Computed values

Task: estimate the r²SCAN+rVV10 result for the reaction Hf-O + NH3 → Hf-NH2 + H-O of one molecule with one Hf-O bond in HfAl2O5 (amorphous) (for a single typical 2.12 Å bond, target Hf 6-fold coordinated by O, leaving O attached to 2 Al and 1 Hf at 117° and 132° to the bond) (remark: a learned potential made the glass; other bonds change too; the attacked bond doesn't fully break).
Answer: transition-state ΔZPE with respect to the free molecule and the bare glass 0.11 eV and ZPE correction to the reaction energy (from the gas-phase molecule and pristine glass) 0.13 eV

Task: estimate the r²SCAN+rVV10 result for the reaction Si-O + HBr → Si-Br + H-O of one molecule with one Si-O bond in Si4O5N2 (amorphous) (representative scissile bond of 1.64 Å, attacked Si center bearing 3 O and 1 N, departing O 2-fold coordinated by Si with a bond angle of 117°) (remark: a learned potential made the glass; rough, as the saddle's unstable mode wasn't resolved).
Answer: transition-state ΔZPE with respect to the free molecule and the bare glass 0.08 eV